tetragonal Mg2TaPt9 (P4/mmm, #123) | DFT (r2SCAN) | imaginary part of the dielectric constant due to interband transitions at 0.5 eV: 29 | imaginary part of the dielectric constant due to interband transitions at 0.75 eV: 32 | imaginary part of the dielectric constant due to interband transitions at 1 eV: 37 | imaginary part of the dielectric constant due to interband transitions at 1.25 eV: 33 | imaginary part of the dielectric constant due to interband transitions at 1.5 eV: 28 | imaginary part of the dielectric constant due to interband transitions at 2 eV: 42